DFT results

Within DFT-HSE06, a complex of a N interstitial defect and a substitutional Sn impurity at the Hf site in baddeleyite-type hafnia (charge 0, spin 1/2, about C1 symmetry, nucleus: O with 1 N at 1.32 Å and 2 Hf at 2.15 to 2.48 Å, part of the defect, 1.32 Å from the atom with the most spin) is found to have a principal component of A(¹⁷O) with the smallest absolute value of 26.7 MHz, an intermediate-magnitude principal value of the ¹⁷O hyperfine tensor of 30.6 MHz, an oxygen-17 hyperfine interaction tensor eigenvalue farthest from zero of -166 MHz and an A_iso^core(¹⁷O) of 54.1 MHz.

Within DFT-HSE06, a substitutional Au impurity at the Al site in alpha-aluminum oxide (charge -1, spin 1/2, about C1 symmetry, nucleus: O with 3 Al at 1.80 to 1.94 Å and 1 Au at 2.05 Å, 2.05 Å from the atom with the most spin) is found to have a principal component of A(¹⁷O) with the smallest absolute value of -27.2 MHz, an intermediate-magnitude principal value of the ¹⁷O hyperfine tensor of -27.4 MHz, an oxygen-17 hyperfine interaction tensor eigenvalue farthest from zero of -89.6 MHz and an A_iso^core(¹⁷O) of 16.6 MHz.

A substitutional In impurity at the Zr site in monoclinic zirconium dioxide [P2₁/c, no. 14] (charge 0, spin 1/2, about C1 symmetry, nucleus: O with 3 Zr at 2.18 to 2.30 Å and 1 In at 2.20 Å, 2.63 Å from the atom with the most spin) was studied in DFT-HSE06 (remark: a lower, rearranged state exists), where its principal component of A(¹⁷O) with the smallest absolute value equals 2.40 MHz, its intermediate-magnitude principal value of the ¹⁷O hyperfine tensor equals 2.78 MHz, its oxygen-17 hyperfine interaction tensor eigenvalue farthest from zero equals -9.57 MHz and its A_iso^core(¹⁷O) equals 3.28 MHz.

A complex of a vacant Mg site and a substitutional Ti impurity at the Mg site in magnesium oxide (charge +1, spin 1/2, about Cs symmetry, nucleus: O with 6 Mg at 2.08 to 2.14 Å, 2.94 Å from the atom with the most spin, mean of 2 alike) was studied in DFT-HSE06 (remark: HSE06, which gave the structure, may spread the hole too far), where its principal component of A(¹⁷O) with the smallest absolute value equals 2.85 MHz, its intermediate-magnitude principal value of the ¹⁷O hyperfine tensor equals 2.88 MHz, its oxygen-17 hyperfine interaction tensor eigenvalue farthest from zero equals -12.1 MHz and its A_iso^core(¹⁷O) equals 3.98 MHz.

Interstitial H next to interstitial H in cubic Y2O3 [Ia-3] (charge +1, spin 1/2, about C1 symmetry, nucleus: O with 4 Y at 2.26 to 2.32 Å and 1 H at 2.43 Å, 2.43 Å from the atom with the most spin) was studied in DFT-HSE06 (remark: this charge is never the stable one), where its principal component of A(¹⁷O) with the smallest absolute value equals -6.08 MHz, its intermediate-magnitude principal value of the ¹⁷O hyperfine tensor equals -6.20 MHz, its oxygen-17 hyperfine interaction tensor eigenvalue farthest from zero equals -41.1 MHz and its A_iso^core(¹⁷O) equals 9.81 MHz.